We ran DFT-PBEsol on a neutral W vacancy (site 3 of 3) in Ta5NbW3Ru3 (Pm) (24-atom cell, from the pure elements) and found that its E_f is 2.59 eV. When the neutral point defect Vac_B (site 3 of 3) in tantalum tungsten boride Ta₃W₃B₄ (C2) (vs. pure elements, 30 atoms/cell) is calculated with DFT (r2SCAN), the E_f is 2.30 eV.